Q: What does HSE06 on r2SCAN geometries give for a Ga atom (bonded to 4 O; 3.27 Å from the defect) at an O vacancy holding one H (charge -1; as H on metal; the missing O was bonded to 1 Ga and 3 Zn; nearest metals Zn at 2.0 Å, Ga at 2.2 Å, Zn at 2.5 Å, Zn at 2.5 Å and Zn at 2.7 Å) in amorphous InGaZnO4 of low density (5.53 g/cm³) (remark: such values missed their lab check; a learned potential made the glass; it may ionize in a larger cell; metals trap two of the electrons, and in HSE06 such forms are almost never as stable as charge +1)?
A: The quadrupole coupling C_Q of ⁷¹Ga is 7.0 MHz.